We ran r2SCAN+rVV10//rev-vdW-DF2 on an adlayer of atomic N on Si-terminated NiSi2(111) (1.15 nm² cell) (remark: not checked against measurements; the surface itself rearranges; may be far too high, as forms that rebuild the surface were set aside) and found that its E_form per adsorbate (mean, 9.5 nm⁻², N2(g) reference) is -0.24 eV.
When surface-bound CHC on the Ni-terminated (100) plane of delta-phase Ni2Si (unit-cell axes b < a < c) (lateral cell area: 1.05 nm²) is calculated with RPBE//rev-vdW-DF2 (remark: not checked against measurements; the surface itself rearranges; at best metastable in rev-vdW-DF2), the E_f per adsorbate at 11.5 nm⁻² (average, referenced to CH4(g) and H2(g)) is 4.87 eV.
When SiCl adlayer on Si-terminated TiSi2 (C54) (111) (lateral cell area: 1.36 nm²) is calculated with rev-vdW-DF2 (remark: not checked against measurements; the surface itself rearranges; at best metastable in rev-vdW-DF2), the E_f/adsorbate (mean) at 5.9 per nm², gas references SiH4, HCl and H2 is -1.27 eV and the E_f/adsorbate (mean) at 11.0 per nm², gas references SiH4, HCl and H2 is -0.86 eV.
When SiCl/Mo(111) (lateral cell area: 1.2 nm²) is calculated with rev-vdW-DF2, the E_f/adsorbate (mean) at 0.8 per nm², gas references SiH4, HCl and H2 is -2.71 eV, the E_f/adsorbate (mean) at 5.8 per nm², gas references SiH4, HCl and H2 is -3.11 eV, the E_f/adsorbate (mean) at 6.7 per nm², gas references SiH4, HCl and H2 is -2.93 eV, the E_f/adsorbate (mean) at 7.5 per nm², gas references SiH4, HCl and H2 is -2.82 eV, the E_f/adsorbate (mean) at 10.0 per nm², gas references SiH4, HCl and H2 is -2.41 eV and the E_f/adsorbate (mean) at 10.8 per nm², gas references SiH4, HCl and H2 is -2.29 eV.
We ran optB88-vdW//rev-vdW-DF2 on adsorbed layer of H atoms on Si-terminated CoSi2(111) (lateral cell area: 1.12 nm²) (remark: not checked against measurements) and found that its E_form per adsorbate (mean, 0.9 nm⁻², H2(g) reference) is -0.31 eV, its E_form per adsorbate (mean, 2.7 nm⁻², H2(g) reference) is -0.34 eV, its E_form per adsorbate (mean, 5.4 nm⁻², H2(g) reference) is -0.28 eV, its E_form per adsorbate (mean, 10.8 nm⁻², H2(g) reference) is -0.25 eV, its E_form per adsorbate (mean, 13.5 nm⁻², H2(g) reference) is -0.26 eV and its E_form per adsorbate (mean, 16.1 nm⁻², H2(g) reference) is -0.18 eV.
When an adlayer of CHC on Hf/N-terminated HfN(100) (1.03 nm² cell) is calculated with optB88-vdW//rev-vdW-DF2 (remark: not checked against measurements; the surface itself rearranges; the program warned about an electronic state), the E_f per adsorbate at 8.8 nm⁻² (average, referenced to CH4(g) and H2(g)) is 3.29 eV, the E_f per adsorbate at 9.7 nm⁻² (average, referenced to CH4(g) and H2(g)) is 3.46 eV and the E_f per adsorbate at 10.7 nm⁻² (average, referenced to CH4(g) and H2(g)) is 3.62 eV.
When an adlayer of CN on Ru(10-15) (1.35 nm² cell) is calculated with rev-vdW-DF2, the E_f/adsorbate (mean) at 0.7 per nm², gas references CH4, NH3 and H2 is 0.75 eV, the E_f/adsorbate (mean) at 3.0 per nm², gas references CH4, NH3 and H2 is 0.93 eV, the E_f/adsorbate (mean) at 5.9 per nm², gas references CH4, NH3 and H2 is 1.29 eV, the E_f/adsorbate (mean) at 7.4 per nm², gas references CH4, NH3 and H2 is 1.49 eV and the E_f/adsorbate (mean) at 8.9 per nm², gas references CH4, NH3 and H2 is 1.71 eV.
We ran RPBE//rev-vdW-DF2 on IrSi(011) (axes b < a < c), Si-terminated, with an atomic F adlayer (lateral cell area: 1.57 nm²) (remark: not checked against measurements; the surface itself rearranges; lies above a mixture of thinner and denser layers in rev-vdW-DF2; may be far too high, as forms that rebuild the surface were set aside) and found that its E_form per adsorbate (mean, 10.2 nm⁻², F2(g) reference) is -3.30 eV.